crystal & case & method & remark & result \\
\hline
amorphous SiO$_2$ with a surface Si-CH$_3$ density of 4.1 nm⁻² & F atom (bonded to Si of the surface) of reacted XeF2 (split into Xe (with no bond to the surface), CH3F (with CH3 from the slab, with no bond to the surface) and F (on Si)), coverage 0.69 per nm² & PBEsol ΔSCF on r²SCAN+rVV10 geometries & its lab check passed, but had no case like this; one small patch, and a learned potential made the glass; other products may be lower & core-level F 1s binding energy (from the vacuum level of the adsorbate-free surface, calibrated to one measured line) 691.54 eV \\
pristine α-Al$_2$O$_3$(0001) & F atom (in CF; bonded to C) of reacted CF2 (split into CF (on Al and O) and F (on Al)), coverage 0.73 per nm² & HSE06 ΔSCF on r²SCAN+rVV10 geometries & its lab check passed, but had no case like this; other products may be lower & core-level F 1s binding energy (from the vacuum level of the adsorbate-free surface, calibrated to one measured line) 692.72 eV \\
(0001) face of ruthenium with 25% of its hcp hollows filled by oxygen in a 2×2 superstructure & F atom (bonded to C; one of 6 alike) of intact adsorbed hexafluorobutadiene, coverage 0.99 per nm² & r²SCAN ΔSCF on r²SCAN+rVV10 geometries & its lab check passed, but had no case like this; at best metastable, as a reacted form is lower; a bond of the surface opens & core-level F 1s binding energy (from the Fermi level, calibrated to one measured line) 685.34 eV \\
bare monoclinic HfO2(-111) & F atom (bonded to C; one of 3 alike) of intact adsorbed CF4, coverage 0.76 per nm² & PBEsol ΔSCF on r²SCAN+rVV10 geometries & its lab check passed, but had no case like this & core-level F 1s binding energy (from the vacuum level of the adsorbate-free surface, calibrated to one measured line) 695.07 eV \\